Simulation summary

crystal & space group & case & functional & remark & E$_{form}$ [eV atom⁻¹] & measured \\
\hline
InScY & No. 156 & superlattice, 4/4 stacking & SevenNet-0 (machine-learned potential) & - & -0.4 & - \\
NbTaN$_2$ & No. 187 & - & DFT (LDA) & - & -1.6 & - \\
SnS$_2$ (tin disulfide) & - & two-dimensional (2D) nanosheet & PET-OMat-S (machine-learned potential) & doubtful: it includes the strain energy of another functional's geometry & -0.4 & - \\
WMoN$_2$ & No. 187 & superlattice, 2/2 stacking & DFT-PBE & - & -0.3 & - \\
AlInO$_3$ & No. 161 & - & DFT-PBE & - & -2.2 & - \\
SnSi & No. 166 & - & DFT-PBEsol & doubtful: it includes the strain energy of another functional's geometry & 0.2 & - \\
CdMgSi$_2$P$_4$ & No. 82 & - & WC & doubtful: it includes the strain energy of another functional's geometry & -0.3 & - \\
In$_{4}$AlGaN$_{6}$ & Pm & 1 + 1 superlattice & rSCAN & doubtful: it includes the strain energy of another functional's geometry & -0.3 & - \\
FeCrTe$_2$ & No. 51 & superlattice, 1/1 stacking & SevenNet-l3i5 (machine-learned potential) & not the ground state & 0.0 & - \\
Sn$_2$PbBaO$_6$ & No. 123 & - & SCAN & doubtful: it includes the strain energy of another functional's geometry & -2.0 & - \\
NiPtGe$_2$ & No. 31 & - & DFT (LDA) & - & -0.4 & - \\
Na2GeO3 & Cmc21 & - & DFT-r2SCAN & doubtful: it includes the strain energy of another functional's geometry & -2.0 & - \\
NbSb$_2$ (niobium diantimonide) & No. 12 & - & DFT-PBEsol & - & -0.3 & - \\
W$_2$Ta$_2$TiZr & No. 51 & superlattice, 1/1 stacking & DFT-PBE & doubtful: it includes the strain energy of another functional's geometry & 0.2 & - \\
NiRuSi$_2$ & No. 31 & - & DFT (LDA) & doubtful: it includes the strain energy of another functional's geometry & -0.6 & - \\
zinc-blende AlAs & F-43m & - & DFT-PBE & - & -0.5 & formation enthalpy -116.3 kJ/mol (298.15 K) \\
cubic AlLaO3 & Pm-3m & - & MACE-MPA-0 (machine-learned potential) & - & -3.5 & AlLaO3 (perovskite, R-3c): formation enthalpy -1801.6 kJ/mol (298 K) \\
ordered Sn$_{0.5}$Ge$_{0.5}$S$_{0.25}$Se$_{0.25}$Te$_{0.5}$ & Pm, no. 6 & 4 + 4 superlattice & DFT (LDA) & - & -0.2 & - \\
cubic strontium zirconate & No. 221 & - & MACE-MPA-0 (machine-learned potential) & - & -3.4 & SrZrO3 (Pnma): formation enthalpy -1767.3 kJ/mol (298 K) \\
Ga$_2$NP & No. 156 & - & DFT-PBE & - & -0.2 & - \\
Y$_2$Te$_2$Se & - & two-dimensional (2D) nanosheet & PBE+D3(BJ) & - & -1.4 & - \\
Ge$_2$Sb$_2$S$_5$ & - & two-dimensional (2D) nanosheet & PET-OMat-S (machine-learned potential) & doubtful: it includes the strain energy of another functional's geometry & -0.2 & - \\
BiPd$_2$Co$_2$SbAs$_2$ & No. 25 & superlattice, 1/1 stacking & WC & doubtful: it includes the strain energy of another functional's geometry & -0.2 & - \\
Ni$_2$GeSi & No. 4 & - & DFT-PBE & - & -0.3 & - \\